First-principles data

formula, space group, case, functional, remark, direction-averaged hole mass m_h (harmonic mean) [m0]
Al3Ga3P2As4, P3m1, +2.25% shear strain between [1-100] and [0001], PBE, -, 0.207
Cd2SSe, R3m, +1.8% shear strain between [11-20] and [0001], vdW-DF2, doubtful: the gap is so narrow that the bands may be inverted, 0.123